Simulation summary

| Formula | System | Functional | E_vac − E_CBM [eV] |
|---|---|---|---|
| indium monoarsenide | thin (110)-oriented layer, about 11 Å thick | DFT-HSE06 | 3.93 |